DFT results

formula	symmetry	case	theory	remark	result
Sr2Pd	I4/mcm	(100) surface, 3.7 Å film	HISS	-	density of electronic states g(E) within roughly 0.2 eV on either side of the Fermi level 0.626 states/eV per atom
Cu8AgSe6	R-3	S incorporated on the Se sublattice, 1 in 12	MACE-MPA-0 (machine-learned potential)	doubtful: the cells may differ in a second way, such as a distortion that only some of them made, so their differences needn't come from the stated change	ΔE_sub -0.02 eV
AlMgNa2F7	Imma	O incorporated on the F sublattice (next to 1 Al), 1 in 28	PBEsol	-	ΔE_sub 4.16 eV
Sn2Ni4YLa	P-6m2	-	PET-OMat-S (machine-learned potential)	-	formation energy from the elements -0.51 eV/atom
Al3FeSc12	P4/mmm	Zr incorporated on the Sc sublattice (site 2 of 5), 1 in 24	r2SCAN	doubtful: the cell isn't fully relaxed	ΔE_sub 0.06 eV
ordered BeZn0.5Cd0.5S0.5Te1.5	C2	-	MACE-MPA-0 (machine-learned potential)	-	transverse wave speed cT in a polycrystalline solid 2.124 km s⁻¹; ΘD (elastic) 241.2 K
Ga3NPSb(100)	Imm2	5.5 Å film	r2SCAN	-	mean nearest-neighbour (NN) spacing 2.208 angstrom; film thickness t from the outermost nuclear positions 4.864 angstrom; shortest interatomic contact 1.935 angstrom
AlNb2Ta(110)	P4/mmm	7.2 Å film	r2SCAN	-	mean nearest-neighbour (NN) spacing 2.782 angstrom; film thickness t from the outermost nuclear positions 5.230 angstrom; shortest interatomic contact 2.758 angstrom
Ca6SnSiNF	F-43m	-	HSEsol+SOC	-	photon energy at which the absorption coefficient reaches 10 μm⁻¹ 1.264 eV; reflectance at 589 nm 35.22 %; real refractive index (589 nm) 3.474; 589 nm extinction coefficient 1.196; real refractive index (193 nm) 0.983; 193 nm extinction coefficient 1.759
InPd2Zr3	P4/mmm	-	MACE-MPA-0 (machine-learned potential)	-	arithmetic mean of the Voigt and Reuss shear moduli 30.56 GPa; VRH Young's modulus 84.00 GPa; elastic stiffness c11 136.0 GPa; elastic stiffness c12 82.63 GPa; elastic stiffness c13 108.3 GPa; elastic stiffness c33 153.0 GPa
NiCo3La4O10	P-1	-	PBEsol	-	total magnetic moment per atom 0.30 Bohr magnetons per atom
NaMgCuF6	P312	(11-20) surface, 5.1 Å film	r²SCAN+rVV10	doubtful: the run may have ended in a false, metastable or unconverged electronic or spin state	total magnetic moment per atom 0.00 Bohr magnetons per atom
Ni2NpGe2	I4/mmm	-	r2SCAN	not the ground state	total magnetic moment per atom 0.88 Bohr magnetons per atom
RuNiGaAl	Pmmm	neutral Ni-on-Al antisite, 32-atom cell	PBEsol+DMFT	-	largest local d moment surviving at long times in the paramagnet 0.331 μ_B; instantaneous d-shell moment (maximum over sites) 1.405 μ_B
Zn2Ga2Al3	P-1	neutral Al vacancy (next to 6 Al, 3 Ga and 3 Zn), 28-atom cell, from the pure elements	r2SCAN	-	formation energy E_f 0.29 eV
ordered ScSe0.8S0.2(100)	I4/m	8.5 Å film	r2SCAN	-	mean nearest-neighbour (NN) spacing 2.581 angstrom; film thickness t from the outermost nuclear positions 7.963 angstrom; shortest interatomic contact 2.527 angstrom